With r²SCAN, we obtain for Hf3 Ni2 Si4 Ti1 in Amm2 a mean distance from Hf to its 15 nearest neighbours of 2.954 Å. Calculations on Hf1 Ir4 Ni4 Zr3 in Cm with r²SCAN yield a mean distance from Hf to its 15 nearest neighbours of 3.011 Å and a mean distance from Zr to its 15 nearest neighbours of 3.015 Å.